Computed values

reaction Rh(acac)(cod)* → Rh(cod)* + acac* on Rh(211) precovered with 7.9 O per nm², 1.78 nm² cell, acac: acetylacetonate, cod: 1,5-cyclooctadiene; optB88-vdW//rev-vdW-DF2 (remark: the same calculation in rev-vdW-DF2 missed its lab check on clean surfaces' barriers; the surface itself rearranges; only an estimate, as no saddle converged); intrinsic activation energy of the surface step, from the adsorbed reactant: 0.49 eV
elementary step SiFN(CH3)2* → N(CH3)2* + SiF* over Mo/Si-terminated MoSi2(110) (tetragonal phase); optB88-vdW//rev-vdW-DF2 (remark: the same calculation in rev-vdW-DF2 missed its lab check); intrinsic activation energy of the surface step, from the adsorbed reactant: 0.88 eV
reaction RuCp2* → Ru(cyclo[CCHCHCHCH])(Cp)* + H* on Ru(10-15) precovered with 8.9 O per nm², 1.69 nm² of surface per periodic cell; rev-vdW-DF2 (remark: this method missed its lab check on clean surfaces' barriers; the layer rearranges into a higher form than its reference, and a lower one may exist; an adsorbate's ring lies on the surface, and has nearly left its metal; the layer has a lower arrangement that the search missed; the search may have missed a lower arrangement of the layer); intrinsic activation energy of the surface step, from the adsorbed reactant: 0.84 eV
reaction Mo(CH2CHCH2)Cp(CO)2* → Mo(cyclo[CCHCHCHCH])(CH2CHCH2)(CO)2* + H* on Mo(110) precovered with 11.4 O per nm², 1.75 nm² of surface per periodic cell; RPBE//rev-vdW-DF2 (remark: the layer rearranges into a higher form than its reference, and a lower one may exist; the layer has a lower arrangement that the search missed; the reactant is unbound in this method, so this means little); intrinsic activation energy of the surface step, from the adsorbed reactant: 1.82 eV
reaction Al(CH3CH(CH2)CH3)(iPr-amd)* → Al(iPr-amd)* + CH3CH(CH2)CH3* on Al-terminated Ni2Al3(10-11), iPr-amd: N,N'-diisopropylacetamidinate; optB88-vdW//rev-vdW-DF2 (remark: the same calculation in rev-vdW-DF2 missed its lab check; a much lower path may exist); intrinsic activation energy of the surface step, from the adsorbed reactant: 1.31 eV
acac-release step BH2OC(CH3)(CHC(CH3)(O))* ⟶ acac* + BH2* at the Ni(111) surface, acac: acetylacetonate; r²SCAN+rVV10//rev-vdW-DF2 (remark: the same calculation in rev-vdW-DF2 missed its lab check; a lower, chelated state may have been missed); intrinsic activation energy of the surface step, from the adsorbed reactant: 0.83 eV
IrH(PF3)4(ads) → Ir(PF3)4(ads) + H(ads) on Ir(111) at a N precoverage of 3.7 nm⁻², 1.61 nm² of surface per periodic cell; rev-vdW-DF2 (remark: this method missed its lab check on clean surfaces' barriers; an adsorbed state may be short-lived; the barrier may be too low, as DFT didn't follow the whole path); intrinsic activation energy of the surface step, from the adsorbed reactant: 0.51 eV; transition-state energy relative to the separately adsorbed products: 1.12 eV
step SiH2I2* → SiHI2* + H* on EtCp-precovered CoSi(100) (Co/Si termination, 1.9 EtCp nm⁻²), 1.56 nm² of surface per periodic cell; RPBE//rev-vdW-DF2 (remark: it may split as it lands); intrinsic activation energy of the surface step, from the adsorbed reactant: 0.19 eV
reaction Al(CH3)3* → Al(CH3)2* + CH3* on Al-terminated γ-TiAl(110) precovered with 6.6 I per nm², 1.37 nm² of surface per periodic cell; RPBE//rev-vdW-DF2 (remark: the surface itself rearranges; the saddle has no imaginary mode on a rigid slab; the layer rearranges into a higher form than its reference, and a lower one may exist; may include a further rebuilding of the surface; getting through the layer probably has a higher barrier; the reactant is unbound in this method, so this means little); intrinsic activation energy of the surface step, from the adsorbed reactant: 3.06 eV
the reaction Ti(cyclo[CCHCHCHCHCH])* → Ti* + cyclo[CCHCHCHCHCH]* on Si/Ti-terminated C54-TiSi2(131) (axes a < b < c); optB88-vdW//rev-vdW-DF2 (remark: the same calculation in rev-vdW-DF2 missed its lab check); intrinsic activation energy of the surface step, from the adsorbed reactant: 1.59 eV
SiCl3F(ads) → SiCl2F(ads) + Cl(ads) on clean Si-terminated ZrSi2(021), axes c < a < b; r²SCAN+rVV10//rev-vdW-DF2 (remark: the same calculation in rev-vdW-DF2 missed its lab check; DFT didn't follow the whole path); intrinsic activation energy of the surface step, from the adsorbed reactant: 0.29 eV; TS energy vs. gas-phase reactant: -0.07 eV
bond-breaking step that turns adsorbed CH3C(CH)O into adsorbed CH2C(CH)O plus hydrogen adatom on Al/Ru-terminated RuAl(110); r²SCAN+rVV10//rev-vdW-DF2 (remark: the same calculation in rev-vdW-DF2 missed its lab check; the slab's lower magnetic state isn't used); intrinsic activation energy of the surface step, from the adsorbed reactant: 0.65 eV
reaction Ni(tmeda)Cl2* → Ni(CH3N(CH2)CH2CH2N(CH3)CH3)Cl2* + H* on Al/Ni-terminated NiAl(110) precovered with 21.9 Ni per nm², 1.64 nm² cell, tmeda: tetramethylethylenediamine; RPBE//rev-vdW-DF2 (remark: may include the slab's own magnetism; the program warned about an electronic state; an adsorbed state may be short-lived; may be bound too weakly, as this method favours another spin); intrinsic activation energy of the surface step, from the adsorbed reactant: 0.95 eV
dissociation of adsorbed AlCl3 into adsorbed AlCl2 and Cl on PF3-precovered Al/Co-terminated CoAl(110) (3.3 PF3/nm²), 0.91 nm² of surface per periodic cell; r²SCAN+rVV10//rev-vdW-DF2 (remark: the same calculation in rev-vdW-DF2 missed its lab check on clean surfaces' barriers; the slab's lower magnetic state isn't used; further bonds break past the saddle); intrinsic activation energy of the surface step, from the adsorbed reactant: 0.41 eV; TS energy vs. gas-phase reactant: -1.89 eV; ΔΔE_TS (covered − clean, each vs. gas phase): -0.03 eV
reaction H2* → 2 H* on Al-terminated θ-CuAl2(001) precovered with 21.9 H per nm², 1.46 nm² of surface per periodic cell; RPBE//rev-vdW-DF2 (remark: a stray imaginary mode, so a lower structure may lie near; the surface itself rearranges; the layer rearranges into a higher form than its reference, and a lower one may exist); intrinsic activation energy of the surface step, from the adsorbed reactant: 1.63 eV
the reaction Si3H8* → SiH3SiHSiH3* + H* on Ni/Si-terminated NiSi(111) precovered with 1.9 (Cp) per nm², 1.54 nm² cell; optB88-vdW//rev-vdW-DF2 (remark: the same calculation in rev-vdW-DF2 missed its lab check on clean surfaces' barriers; the saddle has no imaginary mode on a rigid slab; getting through the layer probably has a higher barrier); intrinsic activation energy of the surface step, from the adsorbed reactant: 0.25 eV; transition-state energy relative to the separately adsorbed products: 1.66 eV; TS energy vs. gas-phase reactant: -0.54 eV